Ti3AlC (Pm-3m) by SevenNet-l3i5 (machine-learned potential) => ΔH_f -0.7 eV atom⁻¹
CN2Ta2W (P3m1) by DFT (r2SCAN) => ΔH_f -0.9 eV atom⁻¹
ordered Mg0.5Zn0.5Se (R-3m) by PW91 => ΔH_f -0.8 eV atom⁻¹
O2Ti (Pnma) by DFT (PBE) (remark: doubtful: it includes the strain energy of another functional's geometry) => ΔH_f -3.0 eV atom⁻¹ [observed: O2Ti (tetragonal): formation enthalpy -945.4 kJ/mol (298 K)]
TiNiSi (F-43m) by DFT (PBE) => ΔH_f -0.8 eV atom⁻¹
N3Nb2Ti (P-6m2) by DFT (r2SCAN) => ΔH_f -1.4 eV atom⁻¹
Al2TaTi (P4/mmm) by DFT (PBEsol) => ΔH_f -0.3 eV atom⁻¹
Ge2WZr (P-6m2) by PET-OMat-S (machine-learned potential) => ΔH_f 0.0 eV atom⁻¹
MoGe (P-6m2) by PET-OMAD-S (machine-learned potential) => ΔH_f -0.1 eV atom⁻¹
GaAl2PAs2 (I-4m2) by DFT (PBE) => ΔH_f -0.5 eV atom⁻¹
AlAsGaN (P3m1) by DFT (PBEsol) => ΔH_f -0.2 eV atom⁻¹
NiRuAl2 (P4/mmm) by DFT (r2SCAN) => ΔH_f -0.7 eV atom⁻¹